Calculated properties

- silanol-terminated SiO2 (α-cristobalite, (101) face) with 4.9 single ≡Si–OH sites per nm², C atom (in C8H22HfN3; bonded to 2 H, N and C; one of 4 alike) of the adsorbed product of the step O-Hf(NEt2)3* + NH3 → O-Hf(NH2)(NEt2)2* + HNEt2 (earlier: Hf(NEt2)4 binds at O-H and loses NEt2 as HNEt2), coverage 0.61 × 10¹⁴ cm⁻²: r2SCAN ΔSCF on r2SCAN+rVV10 geometries (remark: its lab check passed, but had no case like this; the product may have lower forms) EB(C 1s) (adsorbate-free surface E_vac = 0, calibrated to one experimental line) 290.75 eV